Simulation summary

| Formula | Case | Method | Remark | Overall activation energy (no ZPE) [eV] | Zero-point energy (ZPE) contribution to the activation barrier [eV] | pre-exponential factor at 300 °C [s⁻¹] |
|---|---|---|---|---|---|---|
| diffusion of subsurface H toward the Al-terminated NiAl(100) surface | 1.5 H atoms/nm², from the most stable subsurface site within 2.15 Å of the surface to the most stable surface site | rev-vdW-DF2 | not checked against measurements | 0.09 | -0.02 | 8.8e+12 |